Simulation summary

- CaSi4O9 (P2_1/c, no. 14): r²SCAN ΔH_f -3.05 eV per atom
- Ag2HgSiS4 (I-4): r2SCAN+rVV10 ΔH_f -0.41 eV per atom
- silver scandium indium sulfide (Ag2ScInS4) (I-4, no. 82): r2SCAN+rVV10 ΔH_f -0.91 eV per atom
- intermetallic Rh15Pt9Sn4 (R-3m, no. 166): r²SCAN ΔH_f -0.17 eV per atom
- Ti3O3N2 (Amm2): HSE ΔH_f -2.50 eV per atom
- Mg4CdZnTe2Se4 (P2_1, no. 4): r2SCAN+rVV10 ΔH_f -1.11 eV per atom
- Zn2Ga4Se5S3 (Cm, no. 8): r²SCAN ΔH_f -0.80 eV per atom
- TmPt9Sn2 (P-3m1): r²SCAN ΔH_f -0.65 eV per atom
- Ra3Ge4Se (I4/mcm, no. 140), ISPIN = 1: r²SCAN ΔH_f -0.99 eV per atom
- Th3AsN3 (P4_2/mnm, no. 136): r²SCAN ΔH_f -1.83 eV per atom
- Pb4Ir4O13 (F-43m): r²SCAN ΔH_f -1.12 eV per atom
- ThSi (Fm-3m): GGA-PBEsol ΔH_f -0.59 eV per atom [experimental value: ThSi (Pnma): formation enthalpy = -126 kJ/mol (298 K)]
- Sr32Ge8N31H (P1, no. 1): r2SCANh ΔH_f -0.73 eV per atom
- HfTe3O8 (Ia-3): HSE ΔH_f -1.64 eV per atom
- cesium gallium telluride (Cs27Ga11Te10) (P3, no. 143): r²SCAN ΔH_f -0.80 eV per atom
- CsNi27Ge9Te18 (P-6m2, no. 187): r2SCAN+rVV10 ΔH_f -0.24 eV per atom